Computed values

Compound; Symmetry; Case; Functional; Result
trigonal SSe3TaW; P3m1; -; PBE+D3(BJ); density of states within about 0.4 eV of the Fermi energy 0.357 states/eV per atom
PtCu3; Pm-3m; -; r²SCAN; "density of states within about 0.4 eV of the Fermi energy 0.384 states/eV per atom; shear modulus (VRH average) 59.56 GPa; Hill Young's modulus EH 161.8 GPa; C11 234.8 GPa; C12 167.6 GPa; C44 87.28 GPa"
CsCl-type RuSi; -; -; GGA-PBE; density of states within about 0.4 eV of the Fermi energy 0.143 states/eV per atom
CuAl2SiN4; P-6m2; neutral Al-on-Si antisite, 32-atom cell; GGA-PBEsol; density of states within about 0.4 eV of the Fermi energy 0.228 states/eV per atom
monoclinic GeNiSiZr; Pm; Sb_Si defect (4-fold site), dopant: Sb, 25%; GGA-PBE; density of states within about 0.4 eV of the Fermi energy 0.544 states/eV per atom
rock-salt aluminium arsenide; -; Si_Al defect, 1/16 substitution; LDA; density of states within about 0.4 eV of the Fermi energy 0.386 states/eV per atom
trigonal CoNi2Si6; P-3m1; Si_Ni^{0} defect, 36-atom host supercell; GGA-PBE; density of states within about 0.4 eV of the Fermi energy 0.277 states/eV per atom
L21 Fe2SnTi; -; Al_Sn defect, dopant: Al, 25%; LDA; density of states within about 0.4 eV of the Fermi energy 0.488 states/eV per atom